DFT results

transition-state theory on optB88-vdW//r²SCAN+rVV10 predicts that the reaction O-H* + HfCl4 → O-HfCl3* + HCl on disordered RuO2 layer on Ru(0001), with 3.8 OH per nm² (a model of ruthenium's native oxide) (supercell area 1.57 nm², p_gas = 10 Pa) (remark: r2SCAN+rVV10 missed its lab check on sticking probabilities; a structure isn't fully relaxed; includes a change of the surface's moments; its electronic state is in doubt; one patch of a glass that a learned potential made; with estimated vibrations) has a Arrhenius activation energy of the reaction from the adsorbed state (250 °C) of 0.98 eV and a log10 of the rate constant of the reaction from the adsorbed state in s⁻¹ (250 °C) of 2.4.
transition-state theory on r²SCAN+rVV10 predicts that the reaction O-H* + Hf(NMe2)4 → O-Hf(NMe2)3* + HNMe2 (Hf(NMe2)4 = tetrakis(dimethylamido)hafnium) at a full inhibitor layer of trimethoxy(propyl)silane (bound by Si(nPr)(OMe)3 + H* → SiC5H13O2* + CH4O; 2.0 per nm²) on amorphous TiO2 with 4.1 OH per nm² (1.46 nm² cell, gas at 10 Pa) (remark: not checked against measurements; one patch of a glass that a learned potential made; other bonds change too; with estimated vibrations) has a Arrhenius activation energy of desorption of the gaseous product (250 °C) of 0.65 eV, a log10 of the prefactor of desorption of the gaseous product in s⁻¹ (250 °C) of 18.0 and a log10 of the rate constant of desorption of the gaseous product in s⁻¹ (250 °C) of 11.7.
scalar-relativistic PBE0 predicts that an isolated system of one neutral ruthenium atom and one neutral tungsten atom (lowest-lying state found, unrestricted orbitals) (remark: unlike r2SCAN's) has a net number of unpaired spins (0.6 Å apart) of 2.
HSE06 on r²SCAN+rVV10 geometries gives tetragonal Hf0.5Zr0.5O2 in P42/nmc with Gd at 6.25% and Si at 3.12% of the cation sites and O vacancies at 1.56% of the O sites for charge neutrality (cell and ions relaxed to zero stress, single Zr15Hf14Gd2SiO63 SQS cell) (remark: not checked against measurements; 4f levels left out) a highest filled level relative to the polar Pca21 phase's (aligned at the anions) of -0.12 eV and a lowest empty level relative to the polar Pca21 phase's (aligned at the anions) of 0.39 eV.
r²SCAN on HSE06 geometries gives a vacant Si site in alpha-quartz silicon(IV) oxide (charge -1, spin 1/2, about C1 symmetry, nucleus: Si with 4 O at 1.61 to 1.64 Å, 3.68 Å from the atom with the most spin) (remark: this charge is never the stable one) a net spin on the atom (in its Voronoi cell) of 0.002 electrons.
r²SCAN on HSE06 geometries gives the N-vacancy pair (N_O–Va_Al) in corundum (aluminum(III) oxide) (charge -1, spin 1/2, about C1 symmetry, nucleus: Al with 5 O at 1.82 to 2.02 Å and 1 N at 2.00 Å, 2.0 Å from the atom with the most spin) (remark: the isotropic part lacks core polarization) an isotropic ²⁷Al hyperfine coupling a of -23.7 MHz and an axial ²⁷Al hyperfine coupling b (A∥ = a + 2b) of 1.28 MHz.
HSE06 gives V_O near the SiO2/4H-SiC(11-20) interface (3.9 Å from interface 1 in a-SiO2, coordinated by 2 Si) (remark: one site in one model; shallow levels aren't counted) a stable charge across the gap of 4H-SiC of 0.00 e.
LAK on r²SCAN geometries predicts that an O atom (bonded to 2 Ga and 2 Zn; 2.72 Å from the defect) at an O vacancy holding one H (charge -1; as H on metal; the missing O was bonded to 2 In, 1 Ga and 1 Zn; nearest metals Zn at 1.7 Å, Ga at 1.7 Å, In at 2.0 Å, In at 2.3 Å and Zn at 3.2 Å) in a-InGaZnO4 cooled at a rate of 3 × 10¹² K/s (remark: such values missed their lab check; a learned potential made the glass; it may ionize in a larger cell; metals trap two of the electrons, and in HSE06 such forms are almost never as stable as charge +1) has a quadrupole coupling C_Q of ¹⁷O of 3.34 MHz.
r²SCAN ΔSCF on r²SCAN+rVV10 geometries gives a C atom (in C6H18N3Sn; bonded to 3 H and N; C-N 1.47 Å) of reacted Sn(NMe2)4 (split into C6H18N3Sn (on Al and Ru) and C2H6N (on Al and Ru)) on clean RuAl(110) surface (adsorbed at a surface density of 1.00 × 10¹⁴ per cm²) (remark: its lab check passed, but had no case like this; other products may be lower) a core-level C 1s binding energy (from the Fermi level, calibrated to one measured line) of 285.18 eV.
scalar-relativistic LDA gives an isolated system of one neutral manganese atom and one neutral arsenic atom (lowest electronic state obtained, classical binary collision, repulsive part of the potential only, energy in the centre-of-mass frame) (remark: not checked against measurements) a momentum-transfer cross section (at 100 eV) of 3.64 Å², a momentum-transfer cross section (at 300 eV) of 2.28 Å², a momentum-transfer cross section (at 1000 eV) of 1.18 Å² and a momentum-transfer cross section (at 3000 eV) of 0.596 Å².
r²SCAN+rVV10//rev-vdW-DF2 predicts that MoOCl3* on Si-terminated tetragonal MoSi2(112) with O* preadsorbed at 12.1 nm⁻² (slab area 1.24 × 10⁻¹⁴ cm² per cell) (remark: the same calculation in rev-vdW-DF2 missed its lab check on clean surfaces; the surface itself rearranges; it may split as it lands; an adsorbed state may be short-lived; the layer has a lower arrangement that the search missed; may include a further rebuilding of the surface; it binds differently on the clean surface) has a change in adsorption energy from the clean surface (positive if weaker) of 2.67 eV.
optB88-vdW//r²SCAN+rVV10 gives the reaction Hf(NMe2)4 → Hf(NMe2)3* + NMe2* (Hf(NMe2)4 = tetrakis(dimethylamido)hafnium) at a full inhibitor layer of trichloro(propyl)silane (bound by Si(nPr)Cl3 → SiC3H7Cl2* + Cl*; 2.0 per nm²) on bare Cu(111) (1.48 nm² cell) (remark: not checked against measurements; the inhibitors move aside, over an unknown barrier) a transition-state energy (relative to the separated reactants) of -0.26 eV, an activation barrier (from the adsorbed state) of 0.67 eV and a reaction energy (from the separated reactants to the adsorbed products) of -0.86 eV.
ωB97M-V without VV10//ωB97X-D3(BJ) predicts that gaseous MoHCl (name: chlorohydridomolybdenum) (remark: not checked against measurements) has a mean static electronic polarizability of 9.40 Å³.
r²SCAN+rVV10 gives the reaction AsH3(g) → AsH2* + H* (dissociative adsorption) at the two atoms of the upper terrace's last dimer (bare Si and bare Si) on otherwise H-covered Si(001)-2×1 with rebonded SB steps (4.73 nm² cell) a As-Si distance at the transition state (a bond that the reaction forms) of 2.43 Å, a H-Si distance at the transition state (a bond that the reaction forms) of 2.28 Å, a As-H distance at the transition state (a bond that the reaction breaks) of 1.60 Å and a lower bound on the transition state's imaginary frequency of 811 cm-1.
CCSD(T)//ωB97X-D3(BJ) gives the gas-phase dissociative ionization e⁻ + SeMeCl → SeCl + CH3⁺ + 2 e⁻ (remark: not checked against measurements) a thermochemical threshold energy at 0 K of 12.40 eV.
r²SCAN predicts that interstitial Ti in Al2Ti (Cmmm) (with the a axis shorter than b) (remark: not checked against measurements; uses lower magnetic states in which it wasn't relaxed) has an effective formation energy (stoichiometric crystal at 300 °C) of 4.23 eV.
r²SCAN predicts that an O atom (bonded to 1 In and 2 Zn; 2.73 Å from the defect) at interstitial H (charge -1; as H on metal; nearest metals In at 1.9 Å, In at 2.0 Å, In at 2.7 Å, Zn at 2.9 Å and In at 3.2 Å) in amorphous indium gallium zinc oxide with an atomic ratio of In:Ga:Zn = 3:1:1 (remark: not checked against measurements; a learned potential made the glass; usually not the lowest form at this charge; includes a lasting rearrangement of the glass; without the cell's charged background, about 0.2 eV higher per unit of positive charge; with the core hole its sign may differ) has an initial-state O 1s binding-energy shift (relative to its element's mean in the defect-free film) of -0.71 eV and an initial-state O 1s binding-energy shift (relative to the same atom without the defect) of -0.13 eV.
HISS + one-dimensional multiphonon theory with HSE06 coupling predicts that a vacant O site in m-hafnium(IV) oxide (O sublattice position coordinated by 4 Hf atoms, mean separation 2.20 Å, total spin magnetization 0 μB (charge state 0), 1 μB (charge state -1)) (remark: such values missed their lab check badly, and real capture can be far faster) has a direct multiphonon capture cross-section at 300 K (electron capture at charge 0) of 4.5e-15 cm².
LAK on r²SCAN geometries gives an O atom (bonded to 3 In and 1 Zn; 3.19 Å from the defect) at an O vacancy (charge 0; the missing O was bonded to 3 In and 1 Ga; nearest metals In at 2.0 Å, In at 2.1 Å, In at 2.3 Å, Ga at 2.6 Å and In at 3.5 Å) in amorphous indium gallium zinc oxide with an atomic ratio of In:Ga:Zn = 5:1:3 (remark: such values missed their lab check; a learned potential made the glass; it may ionize in a larger cell) a quadrupole coupling C_Q of ¹⁷O of 1.55 MHz.
optB86b-vdW gives an antiparallel bilayer of InSe in AbbA CbbC stacking (registry given bottom first, anions in caps) (remark: not checked against measurements) a valence band maximum relative to the vacuum above of -5.795 eV and a conduction band minimum relative to the vacuum above of -4.795 eV.
r²SCAN+rVV10 gives the ligand transfer F* + Al(CH3)3 → CH3* + AlF(CH3)2, which hands CH3 to a top Li atom (originally bonded to 5 F) on LiF(100) slab (periodic surface cell, 1.18 nm² in area) (remark: the ligand ends on another atom) a zero-point correction to the reaction energy (from the separated reactants to the separated products) of -0.02 eV.
PBEsol + Boltzmann transport with a constant mean free path predicts that LaIr2As2 (P4/nmm, No. 129) (r2SCAN-optimized geometry) (remark: the same calculation in r2SCAN missed its lab check) has an apparent carrier density from the size of the mean Hall coefficient at 295 K of 2.80 ×10²² cm⁻³ and a Hall mobility at 295 K per nm of mean free path of 1.15 cm²/(V s).
r²SCAN gives interstitial O near the interface of amorphous SiO2 on amorphous InGaZnO4 (3.0 Å into the amorphous InGaZnO4 from interface 2, bonded to 1 In + 1 O at charge +1, bonded to 3 In at charge -2) (remark: one site in one model; shallow levels aren't counted; includes a wider rearrangement of the stack; its depth differs with its charge) a stable charge with the Fermi level at the VBM of amorphous InGaZnO4 of 1 e and a stable charge with the Fermi level at the CBM of amorphous InGaZnO4 of -2 e.
r²SCAN+SOC + Boltzmann transport with a constant mean free path gives LuRu (Pm-3m, No. 221) (r2SCAN-optimized geometry) (remark: the same calculation in r2SCAN missed its lab check) an apparent carrier density from the size of the mean Hall coefficient at 295 K of 5.89 ×10²² cm⁻³ and a Hall mobility at 295 K per nm of mean free path of 1.51 cm²/(V s).
LDA gives Ge-substituted anatase TiO2 (3 Ge on Ti sites per 8 formula units) (single stress-free SQS cell, P2, axes as in undistorted anatase, a ≤ b) (remark: the same calculation in r2SCAN+rVV10 missed its lab check) a soft-mode frequency along a of 291 cm-1, a soft-mode frequency along b of 291 cm-1, a soft-mode frequency along c of 325 cm-1, a soft-mode share of the ionic permittivity along a of 0.22, a soft-mode share of the ionic permittivity along b of 0.22 and a soft-mode share of the ionic permittivity along c of 0.16.
harmonic transition-state theory on RPBE//rev-vdW-DF2 gives the reaction NiCl* + H* → Ni* + HCl* on Ni-terminated δ-Ni2Si(100) (axes b < a < c) (remark: the saddle is mainly another motion than the bond's breaking) a log10 of the forward rate constant in s⁻¹ (200 °C, per site at unit coverages) of 2.1, a log10 of the forward rate constant in s⁻¹ (300 °C, per site at unit coverages) of 4.2, a log10 of the forward rate constant in s⁻¹ (400 °C, per site at unit coverages) of 5.6 and a log10 of the backward rate constant in s⁻¹ (300 °C, per site at unit coverages) of 12.2.
transition-state theory on r²SCAN+rVV10 predicts that one Cl2 molecule in amorphous silicon oxycarbide with 9% C and no H (modelled as Si42C10O64) (at one cell's bottleneck, in a ring of 10 Si, 1 C and 9 O atoms, centred 2.39 Å from the nearest atom of the undisturbed glass, closest contact Cl to O 2.62 Å) (remark: not checked against measurements; the glass is a bond-switching model; may hold only below about 10^2 Pa; for the intact gas, which may also react with the glass; uncertain by an order of magnitude or more; a real film may be far more permeable) has a log10 of the permeability in mol/(m s Pa) (that cell's, dilute gas, 25 °C) of -32.6.
r²SCAN predicts that diffusion of interstitial B in tantalum(III) nitride (TaN) (P-6m2, No. 187) (in its stable configuration B displaces N and occupies its site, at the highest-energy transition state for 3D diffusion, B coordinated by 1 N and 2 Ta) has a Bader charge of B of 0.40 e and a Bader volume of B of 5.3 Å³.
PBE0-D3(BJ)//ωB97X-D3(BJ) predicts that the gas-phase ion-pair formation e⁻ + GeMe2(tBu) → GeMe(tBu)⁺ + CH3⁻ + e⁻ (remark: not checked against measurements) has a thermochemical threshold energy at 0 K of 9.50 eV.
r²SCAN+rVV10 predicts that a three-layer MoS2/WS2/WS2 vdW heterostack with MoS2 at the bottom and stacking order AbA-CaC-AcA (stacking notation starts at the bottom, capitals mark anions, common in-plane lattice imposed on the layers) (remark: not checked against measurements) has an electron transfer upward from layer 1 to layer 2 of -2.74 ×10¹² cm⁻² and an electron transfer upward from layer 2 to layer 3 of 0.07 ×10¹² cm⁻².
optB88-vdW//rev-vdW-DF2 gives CH3NCH* dissociation to CH2NCH* + H* on the HfN(100) surface exposing both Hf and N (remark: not checked against measurements; the program warned about an electronic state) a reaction energy (each species adsorbed separately) of 0.43 eV.
ωB97M-V//ωB97X-D3(BJ) gives gaseous RhCl(OH)⁻ (triplet, anion of: chloro(hydroxo)rhodium) (remark: the singlet is spin-contaminated, so the true gap is probably about twice this) an electronic energy of the singlet relative to the triplet of 0.31 eV.